W5B2C4 (P63/mmc) | r²SCAN | ρ 14.68 g cm⁻³ | decomposition energy ΔEd (compound minus competing phases) 6 meV/atom | cohesive energy per atom 7.74 eV per atom | density of states at the Fermi energy 0.12 per eV per atom
YNbRu4Sn2 (P4/mmm) | r²SCAN | ρ 10.17 g cm⁻³ | cohesive energy per atom 5.73 eV per atom | density of states at the Fermi energy 0.014 per eV per atom